Computed values

| Compound | Space group | Case | Functional | Mean atomic volume [Å^3/atom] |
|---|---|---|---|---|
| Hf2ZrNbN4 | Cmmm | -4.5% uniaxial strain along [001] | PET-OMAD-S (machine-learned potential) | 11.0 |